| Formula | Space group | Case | Method | Remark | Result |
|---|---|---|---|---|---|
| ordered Ge₁.₅Si₁.₅N₄ | C2 | B dopant on a Ge site (B(Ge)) (site 1 of 2), 1 out of 6 | PBE+D3(BJ) | - | net spin moment of the cell 1 μB; largest spin moment on one atom 0.117 μB |
| cubic Y₂O₃ | Ia3̄ | neutral Y-site vacancy (V(Y)) (site 1 of 2), 40-atom host supercell | r2SCAN+D3(BJ) | - | net spin moment of the cell 3 μB; largest spin moment on one atom 0.654 μB |
| Ge₃N₄ | I4̄3d | Bi dopant on a Ge site (Bi(Ge)), 1 out of 12 | RPBE | doubtful: the moment doesn't fit the electron count, so bands are partly filled on this k-mesh | net spin moment of the cell 0.778 μB; largest spin moment on one atom 0.170 μB |
| GaIn₃As₂Sb₂ | P3m1 | Ge dopant on a Ga site (Ge(Ga)), 1 out of 4 | DFT-PBEsol | doubtful | net spin moment of the cell 0.218 μB; largest spin moment on one atom 0.033 μB |
| InGaS3 | P1 | Pb substituting for In (4-fold site), 1 in 6 | DFT-r2SCAN | doubtful | net spin moment of the cell 0.990 μB |
| InLu₃N₄ | C2/m | neutral In-site vacancy (V(In)), 32-atom host supercell | DFT-r2SCAN | - | net spin moment of the cell 1.04 μB; largest spin moment on one atom 0.157 μB |
| Ga2AlAs3 | P21 | neutral Al-on-As antisite (next to 1 Al and 3 Ga), 24-atom cell | r2SCAN+D3(BJ) | doubtful: the moment doesn't fit the electron count, so bands are partly filled on this k-mesh | net spin moment of the cell 0.977 μB; largest spin moment on one atom 0.083 μB |
| Al₃AsSb₂ | P3m1 | Si dopant on a Sb site (Si(Sb)) (site 1 of 4), 1 out of 12 | DFT-r2SCAN | doubtful | net spin moment of the cell 0.130 μB; largest spin moment on one atom 0.020 μB |
| LuLa₅O₉ | Cm | N dopant on an O site (N(O)) (site 2 of 9), x_N = 11.1% | DFT-PBEsol | - | net spin moment of the cell 1 μB |
| ordered Mg₀.₅Zn₀.₅Se | P3m1 | As dopant on a Se site (As(Se)) (next to 1 Mg and 3 Zn), 1 out of 18 | mBJ | - | net spin moment of the cell 1 μB; largest spin moment on one atom 0.284 μB |
| MoWSeTe₃ | P3m1 | neutral Mo antisite on the Se site (Mo(Se)), 24-atom host supercell | DFT (LDA) | - | net spin moment of the cell 0.018 μB; largest spin moment on one atom 0.008 μB |
| WSe2 | - | Nb substituting for W in a sheet, 14.3% Nb | DFT-PBEsol | doubtful | net spin moment of the cell 0.454 μB; largest spin moment on one atom 0.100 μB |
| ordered Mg₀.₇₅Zn₀.₂₅O | Pm3̄m | N dopant on an O site (N(O)) (next to 4 Mg and 2 Zn), x_N = 12.5% | DFT-PBE | doubtful: the moment doesn't fit the electron count, so bands are partly filled on this k-mesh | net spin moment of the cell 0.687 μB; largest spin moment on one atom 0.267 μB |
| FeOCl-type TiNBr | - | S dopant on a Br site (S(Br)), x_S = 25% | SCAN | doubtful: the moment doesn't fit the electron count, so bands are partly filled on this k-mesh | net spin moment of the cell 0.847 μB; largest spin moment on one atom 0.417 μB |
| Al₂MgS₂Se₂ | R3̄m | In dopant on a Mg site (In(Mg)), (0001) biaxial strain ε∥ = -2.4% (ordered-cell indexing), 1 of 4 sublattice sites | PBE+D3(BJ) | doubtful: the moment doesn't fit the electron count, so bands are partly filled on this k-mesh | net spin moment of the cell 0.539 μB; largest spin moment on one atom 0.111 μB |
| lithium niobite (NbLiO₂) | - | Zr dopant on a Nb site (Zr(Nb)), (0001)-oriented, in-plane biaxial strain of +1%, 1 of 8 sites doped | DFT-PBE | doubtful | net spin moment of the cell 0.315 μB; largest spin moment on one atom 0.052 μB |
| LiHS | Pmc2₁ | Sb dopant on a S site (Sb(S)) (site 1 of 2), 1 out of 8 | DFT-PBE | - | net spin moment of the cell 1 μB; largest spin moment on one atom 0.168 μB |
| B₂S₂Te | I4₁md | Ge dopant on a B site (Ge(B)), 1 out of 12 | PBE+D3(BJ) | doubtful: the moment doesn't fit the electron count, so bands are partly filled on this k-mesh | net spin moment of the cell 0.844 μB; largest spin moment on one atom 0.172 μB |
| GaInMg₃O₆ | R3m | P dopant on an O site (P(O)) (site 3 of 6), 1 out of 18 | rSCAN | - | net spin moment of the cell 1 μB; largest spin moment on one atom 0.338 μB |
| wurtzite AlAs | P6₃mc | Ge dopant on an Al site (Ge(Al)), 1 out of 18 | MS2 | doubtful | net spin moment of the cell 0.499 μB; largest spin moment on one atom 0.047 μB |
| H₄FeMnO₄ | P2/m | Ga dopant on a Mn site (Ga(Mn)), 1 out of 4 | DFT (LDA) | not the ground state | net spin moment of the cell 30.07 μB; largest spin moment on one atom 4.517 μB |
| TiSiO₄ | P321 | Ag dopant on a Si site (Ag(Si)), 1 out of 6 | r2SCAN+rVV10 | - | net spin moment of the cell 3 μB; largest spin moment on one atom 0.844 μB |
| ordered W₀.₇₅Mo₀.₂₅Se₂ | P6̄m2 | I dopant on a Se site (I(Se)) (site 1 of 4), 1 out of 24 | PBE+D3(BJ) | doubtful | net spin moment of the cell 0.358 μB; largest spin moment on one atom 0.076 μB |
| Al₃AgLi₂O₆ | C2/m | neutral Li antisite on the Al site (Li(Al)) (site 1 of 2), 36-atom host supercell | PBE+D3 | doubtful | net spin moment of the cell 1.995 μB |